- N2H8ZnF4 [P21/c, no. 14]: r2SCAN+rVV10 mean electron mass 0.51 electron masses
- Se (elemental selenium) [C2/c, no. 15]: r2SCAN+rVV10 mean electron mass 0.24 electron masses
- PaMnRa2O6 [I4/mmm, no. 139]: r2SCAN+U mean electron mass 1.50 electron masses
- Nd4B4O11F2 [C2/c]: DFT (r2SCAN) mean electron mass 3.00 electron masses